optB88-vdW//rev-vdW-DF2 gives the decomposition of CH3CH2OH* to CH3CH2O* + H* over Mo(110) in the presence of coadsorbed cyclopentadienyl (Cp) at 2.3 nm⁻² (supercell area of 1.75 nm²) (remark: not checked against measurements) a ΔEr (each adsorbed species calculated separately) of -1.58 eV.
rev-vdW-DF2 gives HCOOH* → CHOH* + O* on Ru(10-15) with 1.2 chd per nm² (1.69 nm² cell, chd: 1,3-cyclohexadiene) (remark: not checked against measurements) a ΔEr (each adsorbed species calculated separately) of -0.88 eV.
rev-vdW-DF2//r2SCAN+rVV10 gives the etch step (*Ge)2(*GeI)GeI + Br(g) → (*Ge)2GeIBr + *GeI• (Br• breaking the Ge-Ge dimer bond) on mono-I-terminated Ge(100)-(2×1) (one I bonded to each dimer atom) (1.28 nm² supercell) (remark: not checked against measurements; its electronic state is in doubt; other bonds change too; without the halogen atom's spin-orbit coupling) a ΔE_rxn (separated reactants → product, most favourable site found) of -1.17 eV.
rev-vdW-DF2 predicts that the loss of CH3* from Al(CH3)* to leave Al* on the Rh(100) facet (remark: this method puts whole depositions too far uphill) has a ΔEr (each adsorbed species calculated separately) of 0.23 eV.
RPBE//rev-vdW-DF2 gives the reaction Ni(CH3CH(CH3)NC(CH3)NC(CH3)CH3)(iPr-amd)* → Ni(iPr-amd)* + CH3CH(CH3)NC(CH3)NC(CH3)CH3* on Al-terminated Ni2Al3(10-11) (iPr-amd: N,N'-diisopropylacetamidinate) (remark: this method puts whole depositions too far uphill) a ΔEr (each adsorbed species calculated separately) of -1.69 eV.
ωB97M-V//r2SCAN+rVV10 gives the reaction O-H* + GaMe2(OiPr) → O-GaMe(OiPr)* + CH4 (first ligand exchange) on hydroxylated β-Ga2O3(010), with 5.8 terminal OH and 5.8 bridging OH per nm² (1.37 nm² cell) (remark: not checked against measurements; a surface atom is also pulled from its site; other bonds change too) a reaction energy ΔE, separated reactants → separated products of -2.48 eV and an E_des of the gaseous product of 0.14 eV.
RPBE//rev-vdW-DF2 predicts that ZrBr3* → ZrBr2* + Br* on D0₂₃-ZrAl3(110), Al-terminated (remark: this method puts whole depositions too far uphill) has a ΔEr (each adsorbed species calculated separately) of -0.43 eV.
optB88-vdW//rev-vdW-DF2 gives the reaction SiFCH3* → SiCH3* + F* on Ni/Si-terminated NiSi(010) (axes b < a < c) (remark: not checked against measurements) a ΔEr (each adsorbed species calculated separately) of -0.31 eV.
rev-vdW-DF2 gives the reaction HfHCp(NH)* → HfCp(NH)* + H* on Hf/N-terminated HfN(100) (remark: this method puts whole depositions too far uphill) a ΔEr (each adsorbed species calculated separately) of 0.77 eV.
optB88-vdW//rev-vdW-DF2 predicts that the reaction Al(CH3CH(CH2)CH3)3* → Al(CH3CH(CH2)CH3)2* + CH3CH(CH2)CH3* on Al/Cu-terminated η2-CuAl(001) (axes b < c < a) (remark: this method puts whole depositions too far uphill; a pose with a barely broken bond is lower) has a ΔEr (each adsorbed species calculated separately) of -0.51 eV.
optB88-vdW//rev-vdW-DF2 predicts that TiCl4* + SiI3* → TiCl3* + SiClI3* on the Si-terminated C49-TiSi2(021) surface, Miller indices referred to axes a < c < b (remark: this method puts whole depositions too far uphill; the surface itself rearranges; an adsorbate has partly split) has a ΔEr (each adsorbed species calculated separately) of 0.18 eV.
rev-vdW-DF2 gives the reaction W(C6H6)* → W(cyclo[CCHCHCHCHCH])* + H* on W(110) (remark: this method puts whole depositions too far uphill; an adsorbate's ring lies on the surface, and has nearly left its metal) a ΔEr (each adsorbed species calculated separately) of -0.55 eV.